Task: estimate the HSE06 hybrid DFT result for a Re_{Cd} center in chalcopyrite CdSnP2 (1-in-10 replacement).
Answer: calculated widest gap near the Fermi level 0.736 eV, calculated gap between filled and empty levels 0.000 eV and largest spin moment on one atom 0.249 μB
In the lab, undoped CdSnP2 (chalcopyrite, I-42d) shows a band gap of 1.17 eV (direct, lowest interband transition A).

Task: estimate the r2SCAN+SOC result for NaLiTe in P-62m.
Answer: calculated widest gap near the Fermi level 2.853 eV and calculated gap between filled and empty levels 2.853 eV

Task: estimate the HSE06 hybrid DFT result for an As_{C} center in K2PtC6N6 in P-31m (1-in-18 replacement).
Answer: calculated widest gap near the Fermi level 2.309 eV, calculated gap between filled and empty levels 2.309 eV, net spin moment of the cell 1 μB and largest spin moment on one atom 0.546 μB

Task: estimate the DD-r2SCANH result for an As_{O} center (site 2 of 3) in Ca3TeO6 in P21/c (1-in-24 replacement) (remark: doubtful).
Answer: calculated widest gap near the Fermi level 2.951 eV

Task: estimate the HSE06 hybrid DFT result for a Sb_{P} center (site 1 of 2) in NaYP2O7 in P21 (1-in-8 replacement).
Answer: calculated widest gap near the Fermi level 5.610 eV and calculated gap between filled and empty levels 5.610 eV

Q: What does HSE06 hybrid DFT give for Cd substituting for Ga in AgZn2GaSe4 in Pm (1 in 4)?
A: The calculated widest gap near the Fermi level is 0.730 eV and the calculated gap between filled and empty levels is 0.000 eV.

Task: estimate the HISS result for a S_{O} center in Ba2IrZnO6 in Fm-3m (doped with 16.7% sulfur) (remark: not the ground state).
Answer: calculated widest gap near the Fermi level 1.756 eV, calculated gap between filled and empty levels 1.756 eV, net spin moment of the cell 3 μB and largest spin moment on one atom 1.262 μB

Task: estimate the HSE06 hybrid DFT result for a neutral Vac_{Hf} center (site 2 of 2) in BaSr2Hf3O9 in P4/mmm (periodic cell with 30 atoms).
Answer: calculated widest gap near the Fermi level 3.430 eV and net spin moment of the cell 4 μB